Computed values

Compound  Symmetry  Case  Method  E_f [eV atom⁻¹]  measured
Cs3ReO5  Cmcm  -  r2SCAN  -1.98  -
Zr10Te11  R3m  no spin  r2SCAN  -1.00  -
α-GeS  -  -  r2SCAN  -0.26  formation enthalpy -69 kJ/mol (298 K)
Bi3 C4 Cs1 K1 Se1  Pm, No. 6  -  r2SCAN+rVV10  -0.27  -
Fe1 Sn1 Ta1  F-43m, No. 216  -  r2SCAN  0.05  -
Cu3 Li1 S7 Si2 Zn1  P1, No. 1  -  HSE06  -0.77  -
Al3 O6 V1  C2/m, No. 12  -  r2SCAN+U  -3.15  -
Pt3Pb2  Pnma  -  r2SCAN  -0.14  -
Pt4Sn4Te3S  R3  -  r2SCAN+rVV10  -0.56  -
C3 Hf2 N2 Ti1 Zr2  C2/m, No. 12  -  PBEsol  -1.35  -
InTe  C2/m  -  r2SCAN  -0.47  InTe (I4/mcm): formation enthalpy -17.2 kcal/mol (298 K)
Al1 Co3 Ta2  R-3m, No. 166  -  r2SCAN  -0.24  -
Ag1 Cu1 K1 S4 Sb1  I-4, No. 82  -  HSE06+D3  -0.48  -
Ge1 Li2 Se3  Cc, No. 9  -  r2SCAN+rVV10  -0.89  -
Ta  P2/m, No. 10  -  r2SCAN  0.04  -
Cu7V12O33  P-1  -  r2SCAN+U  -1.97  -
Ca2 Na2 Si1 Te1  R-3m, No. 166  -  r2SCAN+rVV10  -0.79  -
Zr10Pb3B16  P3m1  -  r2SCAN  -0.89  -
Ti4SiN2  Cmcm  -  r2SCAN  -1.43  -
Al2 As4 Cs1 Ir6 La2  I4/mmm, No. 139  -  r2SCAN  -0.78  -
Ba16 Cs1 O16  Cmmm, No. 65  -  r2SCAN+rVV10  -2.65  -
Nb3 O20 V7  Cm, No. 8  -  r2SCAN  -2.74  -
F7 K2 Nb1  P2_1/c, No. 14  -  r2SCAN  -3.38  -
Al1 Ca7  Fm-3m, No. 225  -  r2SCAN  0.06  -